First-principles data

We ran LDA on r²SCAN+rVV10 geometries on an unsupported 6-cation-layer ZrO2 (-111) slab cleaved from the monoclinic P21/c phase (H2O coverage of 2 per face, 2 La in place of Zr and 1 missing O per 44 Å² cell, central-layer dopants) (remark: not checked against measurements) and found that its E_sol (from h-La2O3, releasing m-ZrO2) is 0.716 eV per La.